Simulation summary

S at the asymmetric 52.2° grain boundary (3 -4 0)/(2 -11 10) (Σ75) in fcc Ir (lowest arrangement found, 3.61 solute atoms per nm²) was studied in LAK + Landauer transport (remark: the same calculation in r2SCAN missed its lab check on pure metals' clean boundaries; the solute changed the boundary's structure), where its specific resistance added to the clean boundary's equals 0.131 fΩ m², its specific resistance equals 0.747 fΩ m², its mean electron reflection probability (incident from the (3 -4 0) grain) equals 60.1 %, its mean electron reflection probability (incident from the (2 -11 10) grain) equals 59.4 % and its Landauer conductance per area equals 0.8004 ×10¹⁵ S/m².

An S atom (in SH; bonded to H, and to Hf of the surface) of reacted H2S (split into SH (on Hf) and H (on O)) on pristine monoclinic HfO2(-111) (coverage 0.76 per nm²) was studied in PBEsol ΔSCF on r2SCAN+rVV10 geometries (remark: not checked against measurements; other products may be lower), where its core-level S 2p3/2 binding-energy shift (relative to S bonded to 2 H in gaseous H2S) equals -3.35 eV.

the reaction Ni(Me-amd)* → Ni* + Me-amd* on Ni/Si-terminated NiSi(111) (Me-amd: N,N'-dimethylacetamidinate) was studied in harmonic transition-state theory on r2SCAN+rVV10//rev-vdW-DF2 (remark: the same calculation in rev-vdW-DF2 missed its lab check on barriers), where its log10 of the forward rate constant in s⁻¹ (200 °C) equals 5.4, its log10 of the forward rate constant in s⁻¹ (300 °C) equals 6.6, its log10 of the forward rate constant in s⁻¹ (400 °C) equals 7.4 and its log10 of the backward rate constant in s⁻¹ (300 °C, per site at unit coverages) equals 6.2.

A fluorine-for-oxygen substitution in α-aluminium oxide [R-3c] (charge -1, F relaxed off the site, like an interstitial beside a vacancy, no free-carrier scattering, 1e20 defects/cm³) was studied in PBEsol (partly with r2SCAN force constants) + T-matrix and Boltzmann transport (remark: the same calculation in r2SCAN missed its lab check on dopants that give free carriers; the defect's scattering is probably a little low), where its mean phonon-defect scattering rate (2 THz) equals 12 ns⁻¹, its mean phonon-defect scattering rate (3 THz) equals 300 ns⁻¹, its mean phonon-defect scattering rate (4 THz) equals 210 ns⁻¹, its mean phonon-defect scattering rate (6 THz) equals 150 ns⁻¹, its mean phonon-defect scattering rate (8 THz) equals 140 ns⁻¹ and its mean phonon-defect scattering rate (12 THz) equals 170 ns⁻¹.

Within r2SCAN-D4//ωB97X-D3(BJ), the gas-phase dissociative ionization e⁻ + CBr2I2 → CBr2I⁺ + I + 2 e⁻ is found to have a thermochemical threshold energy at 0 K of 9.06 eV.

Within ωB97X-D3(BJ), gaseous W(NO)⁻ (triplet, anion of: nitrosyltungsten) (remark: a ground state's spin is unsure) is found to have a harmonic wavenumber (mode 1 of 4 in ascending order) of 366 cm-1, a harmonic wavenumber (mode 2 of 4 in ascending order) of 368 cm-1, a harmonic wavenumber (mode 3 of 4 in ascending order) of 612 cm-1 and a harmonic wavenumber (mode 4 of 4 in ascending order) of 1515 cm-1.

w-AlN:Lu with Lu at 8.33% of cation sites ((0001) film at +3% biaxial strain, one quasi-random Al44Lu4N48 cell) was studied in DFT-PBEsol (remark: not checked against measurements), where its longitudinal sound speed along c at open circuit equals 8.56 km/s.

Within optB88-vdW//rev-vdW-DF2, an adsorbate layer of NO on Si-terminated C54-type TiSi2(111) (1.36 nm² cell) (remark: not checked against measurements; at best metastable in rev-vdW-DF2; lies above a mixture of thinner and denser layers in rev-vdW-DF2) is found to have a mean adsorption energy per adsorbate (negative if bound) (5.9 per nm²) of -2.36 eV.

the RuHF2 + F⁻ channel of DEA to gaseous RuHF3 was studied in ωB97M-V//ωB97X-D3(BJ) (remark: not checked against measurements; a ground state's spin is unsure), where its thermochemical threshold energy at 0 K equals -0.14 eV.

MoCl5 adsorbed on a full inhibitor layer of 2,2,6,6-tetramethyl-3,5-heptanedione (enol) (bound by Hthd → C11H19O2* + ½ H2; 1.3 per nm²) on clean tungsten (110) surface (1.48 nm² cell) was studied in optB88-vdW//r2SCAN+rVV10 (remark: not checked against measurements), where its molecular adsorption energy (negative if bound) equals -2.56 eV.

gaseous AlH(nPr) (name: hydrido(propyl)aluminium) was studied in binary-encounter-Bethe (BEB) theory on Hartree-Fock orbitals with an ωB97M-V threshold (remark: not checked against measurements), where its electron-impact ionization rate coefficient (Maxwellian electrons, kT = 2 eV) equals 8.8e-16 m³/s, its electron-impact ionization rate coefficient (Maxwellian electrons, kT = 3 eV) equals 4.6e-15 m³/s, its electron-impact ionization rate coefficient (Maxwellian electrons, kT = 5 eV) equals 2.2e-14 m³/s and its electron-impact ionization rate coefficient (Maxwellian electrons, kT = 10 eV) equals 9.8e-14 m³/s.

Within DFT-PBEsol, randomly distributed Ti vacancies in titanium monoaluminide [P4/mmm] (5.9 per 100 lattice sites, or 12% of the Ti sites) (remark: a cell changed shape, which a film might not allow) is found to have a density of states at the Fermi level of 0.89 states/(eV atom).